Task: estimate the RPBE//rev-vdW-DF2 result for CH3CCH(ad) → CH3CC(ad) + H(ad) on Al/Ni-terminated NiAl(110) precovered with 12.8 × 10¹⁴ Al atoms/cm² (0.94 nm² cell).
Answer: activation barrier from the adsorbed reactant 1.94 eV, reverse activation barrier from the separately adsorbed products 0.97 eV, energy of the transition state relative to the gas-phase reactant 0.84 eV and energy of the transition state less that on the clean surface, both relative to the gas 0.62 eV

Task: estimate the r²SCAN result for interstitial Ir in monoclinic HfO2 (P21/c) (net spin 1 μB at charge +4 and 0 μB at charge +3) (remark: an unsure charge correction).
Answer: mass-weighted displacement ΔQ between the charge states (+4/+3) 1.78 amu^½ Å and largest displacement of an atom between the charge states (+4/+3) 0.07 Å